Task: estimate the transition-state theory with Eckart tunneling on PBE0-D3(BJ)//ωB97X-D3(BJ) result for the gas-phase protolysis TaH3Cp2 + HBr → TaH2Cp2Br + H2 (remark: the same calculation in ωB97M-V missed its lab check on rates).
Answer: log₁₀[k_∞(100 °C)/(cm³ molec⁻¹ s⁻¹)] -19.6, log₁₀[k_∞(200 °C)/(cm³ molec⁻¹ s⁻¹)] -18.1, log₁₀[k_∞(300 °C)/(cm³ molec⁻¹ s⁻¹)] -17.0 and log₁₀[k_∞(400 °C)/(cm³ molec⁻¹ s⁻¹)] -16.3

Q: What does transition-state theory with Eckart tunneling on PW6B95-D3(BJ)//ωB97X-D3(BJ) give for the gas-phase reaction Hf(CH3O)3Cp + SiH3NHSiH3 → Hf(N(SiH3)2)(CH3O)3 + CpH (second reactant: a molecular model of an imide bridge; surface modeled: silicon nitride) (remark: not checked against measurements)?
A: The log₁₀[k_∞(100 °C)/(cm³ molec⁻¹ s⁻¹)] is -29.8, the log₁₀[k_∞(200 °C)/(cm³ molec⁻¹ s⁻¹)] is -27.0, the log₁₀[k_∞(300 °C)/(cm³ molec⁻¹ s⁻¹)] is -25.0 and the log₁₀[k_∞(400 °C)/(cm³ molec⁻¹ s⁻¹)] is -23.6.